Within PBEsol, CoCuSnTi [F-43m] is found to have a mean atomic volume of 14.0 Å³/atom.
C3Ti4V2 [P31m] was studied in SevenNet-l3i5 (machine-learned potential) (remark: without LO-TO splitting), where its highest phonon wavenumber at q = 0 (without LO–TO splitting) equals 681 cm-1.
Within SOGGA, Rh2Cd3AuZn6 [I4mm] is found to have a mean atomic volume of 15.3 Å³/atom.
ordered Mg0.5Zn0.5O [R3m] (+1% (0001) biaxial strain) was studied in WC (remark: doubtful), where its harmonic mean of the directional hole effective masses equals 0.686 m_e.
HgTe3Zn2 [P3m1] (strained +1.2% in shear between [1-100] and [11-20]) was studied in HSE06, where its lowest optical-branch frequency at the BZ center (negative for an imaginary mode) equals 27.58 cm-1.
Cr3Si [Pm-3n] was studied in PBEsol, where its formation energy from the elements equals -0.40 eV per atom. Measurements on it find a formation enthalpy of -30 kcal/mol (298 K).
Within r2SCAN, Pb2SSe2Sn [P-3m1] (under biaxial strain of +2% in the (10-10) plane, other dimensions fixed) is found to have a strain-induced change in total energy of 8.371 meV per atom and a direction-averaged in-plane stress σip (positive for tension) of 2.303 GPa.
BiGa2S4Sb [P2] was studied in PBEsol, where its transverse wave speed cT in a polycrystalline solid equals 1.861 km s⁻¹ and its elastic-constant Debye temperature TD equals 223.9 K.
PdV4Zn [P4/mmm] was studied in LDA, where its average DOS within approximately ±0.2 eV of the Fermi level equals 1.075 states/eV per atom.
Within PBEsol, N6Ti4VZr [P3m1] (remark: without LO-TO splitting) is found to have a highest phonon wavenumber at q = 0 (without LO–TO splitting) of 602 cm-1.
Within HSEsol, GaLi2O4V [I-4] is found to have an electron band mass of 0.93 m_e.
Within LDA, AsNaZn [P-6m2] is found to have a mean atomic volume of 21.3 Å³/atom.
Within GFN1-xTB (tight binding), Ga2In5P7 [R3m] is found to have a mean atomic volume of 25.2 Å³/atom.
Within MACE-MPA-0 (machine-learned potential), AlBGa4N6 [R3] (uniaxial strain ∥ [0001]: -2%) is found to have a strain-induced change in total energy of 3.691 meV per atom and a uniaxial stress σ (positive in tension) of -5.729 GPa.
HfZn7 [Fm-3m] was studied in PET-OMat-S (machine-learned potential), where its arithmetic mean of the Voigt and Reuss shear moduli equals 22.00 GPa, its VRH-averaged elastic modulus E equals 60.15 GPa, its C11 equals 86.78 GPa, its C12 equals 69.81 GPa, its C44 equals 40.74 GPa and its VRH Poisson's ratio equals 0.367.
Al2Ga2N5Sc [R3m] (+0.5% (0001) biaxial strain) was studied in PET-OMat-S (machine-learned potential), where its lowest optical-branch frequency at the BZ center (negative for an imaginary mode) equals 74.97 cm-1.